Calculated properties

Q: What does PBEsol give for BiSbV2O8 [#3] (+4.5% isotropic strain within the (100) plane)?
A: The theoretical direct band gap is 2.441 eV.

Q: What does PBEsol give for Mg2Cd3ZnS6 [#115]?
A: The K0 is 62 GPa.

Task: estimate the PBEsol result for Sc2InN3 [#71] (uniaxial [100] strain of +1%).
Answer: theoretical band gap Eg 1.07 eV

Q: What does PBEsol give for TiAg [#51] (-2.4% isotropic strain within the (010) plane) (remark: doubtful)?
A: The strain energy is 6.688 meV per atom.